Simulation summary

Mg-Sc-Co compound Mg<sub>16</sub>Sc<sub>6</sub>Co<sub>7</sub> in No. 225 by PBE -> largest spin moment on one atom 0.020 μB
gallium selenide GaSe, two-dimensional structure by HSE06@PBE -> electron affinity 3.29 eV